Simulation summary

formula	case	theory	remark	result
amorphous SiO2 with 4.1 OH per nm²	reaction [C4H9O3P]H* + Hf(NEtMe)4 → [C4H9O3P]Hf(NEtMe)3* + HNEtMe (Hf(NEtMe)4 = tetrakis(ethylmethylamido)hafnium) at a full inhibitor layer of butylphosphonic acid (bound by BuPO3H2 + OH* → PC4H10O3* + H2O; 3.4 per nm²), 1.45 nm² cell, gas at 10 Pa	transition-state theory on r²SCAN+rVV10	not checked against measurements; from a constrained structure, not a true saddle; one patch of a glass that a learned potential made; the slab has a lower form; the top may be a constrained point on the way into the layer; with estimated vibrations	Arrhenius activation energy of the reaction from the adsorbed state at 250 °C 0.62 eV; log₁₀ of the Arrhenius prefactor for the surface reaction starting from the adsorbed state, in s⁻¹, at 250 °C 9.1; base-10 logarithm of the unimolecular rate constant from the adsorbed state in s⁻¹ at 250 °C 3.1; lg of the reactive collision probability at the surface at 250 °C -9.2
bare Ru(0001)	reaction Ru(EtCp)2 → C14H17Ru* + H* (by C-H scission; Ru(EtCp)2 = bis(ethylcyclopentadienyl)ruthenium) at a full inhibitor layer of hexamethyldisilazane (bound by SiMe3(NHSiMe3) → Si2C6H18N* + ½ H2; 1.9 per nm²), 1.57 nm² cell, gas at 10 Pa	transition-state theory on r²SCAN+rVV10	not checked against measurements; with estimated vibrations	Arrhenius activation energy of the reaction from the adsorbed state at 250 °C 0.56 eV; log₁₀ of the Arrhenius prefactor for the surface reaction starting from the adsorbed state, in s⁻¹, at 250 °C 12.8; base-10 logarithm of the unimolecular rate constant from the adsorbed state in s⁻¹ at 250 °C 7.5; log10 of the back-reaction rate constant in s⁻¹ at 250 °C 9.6; lg of the reactive collision probability at the surface at 250 °C -5.0
Cu2O(100) with 5.6 bridging OH/nm² (model of native copper oxide)	reaction [C2H5O]* + MoCl5 → Cl* + [C2H5O]MoCl4 at a full inhibitor layer of ethanol (bound by EtOH + OH* → C2H5O* + H2O; 5.6 per nm²), 1.43 nm² cell, gas at 10 Pa	transition-state theory on r²SCAN+rVV10	not checked against measurements; from a constrained structure, not a true saddle; the adsorbed precursor is ionized, so this holds only at about one per cell; with estimated vibrations	Arrhenius activation energy of the reaction from the adsorbed state at 400 °C 0.50 eV; log₁₀ of the Arrhenius prefactor for the surface reaction starting from the adsorbed state, in s⁻¹, at 400 °C 13.1; base-10 logarithm of the unimolecular rate constant from the adsorbed state in s⁻¹ at 400 °C 9.4
a-Si3N4 surface bearing 4.3 NH2 groups and 4.3 NH groups per nm²	reaction NH2* + Hhfac → hfac* + NH3 (Hhfac = hexafluoroacetylacetone (enol)), 1.16 nm² cell, gas at 10 Pa	transition-state theory on HSE06-D3(BJ)//r²SCAN+rVV10	r2SCAN+rVV10 missed its lab check on sticking probabilities; a lower path may exist; its edge-sharing tetrahedra may be unusually reactive; one patch of a glass that a learned potential made; the slab has a lower form	Arrhenius activation energy of the reaction from the adsorbed state at 250 °C 0.80 eV; base-10 logarithm of the unimolecular rate constant from the adsorbed state in s⁻¹ at 250 °C 5.1; log10 of the back-reaction rate constant in s⁻¹ at 250 °C 4.1; lg of the reactive collision probability at the surface at 250 °C -6.8
bare Mo(110)	reaction Ru(dmpd)2 → C14H21Ru* + H* (by C-H scission; Ru(dmpd)2 = bis(2,4-dimethylpentadienyl)ruthenium), 1.12 nm² cell, gas at 10 Pa	transition-state theory on rev-vdW-DF2//r²SCAN+rVV10	this method missed its lab check on sticking probabilities; the adsorbed molecule has a nearly broken bond	Arrhenius activation energy of the reaction from the adsorbed state at 250 °C 0.19 eV; base-10 logarithm of the unimolecular rate constant from the adsorbed state in s⁻¹ at 250 °C 11.5
bare W(110)	reaction Si2Cl6 → Si2Cl5* + Cl* at a full inhibitor layer of butanethiol (bound by BuSH → C4H9* + S* + ½ H2; 2.7 per nm²), 1.48 nm² cell, gas at 10 Pa	transition-state theory on optB88-vdW//r²SCAN+rVV10	not checked against measurements; an unconfirmed saddle; with estimated vibrations	Arrhenius activation energy of the reaction from the adsorbed state at 400 °C 0.88 eV; base-10 logarithm of the unimolecular rate constant from the adsorbed state in s⁻¹ at 400 °C 5.9; log10 of the back-reaction rate constant in s⁻¹ at 400 °C 8.6; log10 of the forward turnover frequency in s⁻¹ at 400 °C, neglecting the reverse reaction -1.6
clean Cu(111) surface	reaction Ru(EtCp)2 → C14H17Ru* + H* (by C-H scission; Ru(EtCp)2 = bis(ethylcyclopentadienyl)ruthenium) at a full inhibitor layer of butylphosphonic acid (bound by BuPO3H2 → PC4H10O3* + ½ H2; 5.4 per nm²), less one molecule per cell,, 1.48 nm² cell, gas at 10 Pa	transition-state theory on optB88-vdW//r²SCAN+rVV10	not checked against measurements; an unconfirmed saddle; the inhibitors move aside, over an unknown barrier; the reference layer relaxed to a lower form; with estimated vibrations	Arrhenius activation energy of the reaction from the adsorbed state at 250 °C 2.64 eV; base-10 logarithm of the unimolecular rate constant from the adsorbed state in s⁻¹ at 250 °C -11.5; log10 of the back-reaction rate constant in s⁻¹ at 250 °C 10.2; lg of the reactive collision probability at the surface at 250 °C -24.2
clean TiN(100)	reaction Mo(NtBu)2(NMe2)2 → Mo(NtBu)2(NMe2)* + NMe2* (Mo(NtBu)2(NMe2)2 = bis(tert-butylimido)bis(dimethylamido)molybdenum) at a full inhibitor layer of butylphosphonic acid (bound by BuPO3H2 → PC4H10O3* + ½ H2; 5.6 per nm²), 1.78 nm² cell, gas at 10 Pa	transition-state theory on r²SCAN+rVV10	not checked against measurements; a surface atom is drawn up, over an unknown barrier; from a constrained structure, not a true saddle; its electronic state is in doubt; the inhibitors move aside, over an unknown barrier; with estimated vibrations	Arrhenius activation energy of the reaction from the adsorbed state at 250 °C 9.00 eV; log₁₀ of the Arrhenius prefactor for the surface reaction starting from the adsorbed state, in s⁻¹, at 250 °C 8.6; base-10 logarithm of the unimolecular rate constant from the adsorbed state in s⁻¹ at 250 °C -78.1; lg of the reactive collision probability at the surface at 250 °C -93.2
Si(100)-(2×1), with one H on each dimer atom	reaction Si-H* + butanal → Si-(butanal·H)*, 1.18 nm² cell, gas at 10 Pa	transition-state theory on ωB97M-V//r²SCAN+rVV10	r2SCAN+rVV10 missed its lab check on sticking probabilities	Arrhenius activation energy of the reaction from the adsorbed state at 250 °C 1.30 eV; base-10 logarithm of the unimolecular rate constant from the adsorbed state in s⁻¹ at 250 °C -0.9; log10 of the back-reaction rate constant in s⁻¹ at 250 °C -11.9; lg of the reactive collision probability at the surface at 250 °C -14.0
a-HfO2 (6.7 OH/nm²)	reaction O-H* + Ru(EtCp)2 → O-Ru(EtCp)* + EtCpH (Ru(EtCp)2 = bis(ethylcyclopentadienyl)ruthenium) at a full inhibitor layer of (dimethylamino)trimethylsilane (bound by SiMe3(NMe2) + H* → SiC3H9* + C2H7N; 2.5 per nm²), 1.19 nm² cell, gas at 10 Pa	transition-state theory on rev-vdW-DF2//r²SCAN+rVV10	not checked against measurements; an unconfirmed saddle; one patch of a glass that a learned potential made; with estimated vibrations	Arrhenius activation energy of the reaction from the adsorbed state at 250 °C 3.18 eV; base-10 logarithm of the unimolecular rate constant from the adsorbed state in s⁻¹ at 250 °C -18.1; lg of the reactive collision probability at the surface at 250 °C -30.0
a-Ta2O5 (4.7 OH/nm²)	reaction [C2H3O2]H* + Ru(EtCp)2 → [C2H3O2]Ru(EtCp)* + EtCpH (Ru(EtCp)2 = bis(ethylcyclopentadienyl)ruthenium) at a full inhibitor layer of acetic acid (bound by AcOH + OH* → C2H3O2* + H2O; 3.9 per nm²), 1.27 nm² cell, gas at 10 Pa	transition-state theory on HSE06-D3(BJ)//r²SCAN+rVV10	not checked against measurements; one patch of a glass that a learned potential made; the reference layer relaxed to a lower form; the slab has a lower form; with estimated vibrations	Arrhenius activation energy of the reaction from the adsorbed state at 250 °C 1.79 eV; base-10 logarithm of the unimolecular rate constant from the adsorbed state in s⁻¹ at 250 °C -3.5; log10 of the back-reaction rate constant in s⁻¹ at 250 °C 8.0; Arrhenius activation energy for product desorption into the gas phase at 250 °C 0.67 eV; log10[k_des(product) (s⁻¹)] at 250 °C 8.5; lg of the reactive collision probability at the surface at 250 °C -14.2
amorphous WO3 with 4.1 × 10¹⁴ OH/cm² (model of W native oxide)	reaction O-H* + MoO2Br2 → O-MoO2Br* + HBr, 1.46 nm² cell, gas at 10 Pa	transition-state theory on ωB97M-V//r²SCAN+rVV10	r2SCAN+rVV10 missed its lab check on sticking probabilities; one patch of a glass that a learned potential made	Arrhenius activation energy of the reaction from the adsorbed state at 250 °C 0.68 eV; base-10 logarithm of the unimolecular rate constant from the adsorbed state in s⁻¹ at 250 °C 5.6; log10 of the back-reaction rate constant in s⁻¹ at 250 °C 8.8; lg of the reactive collision probability at the surface at 250 °C -5.4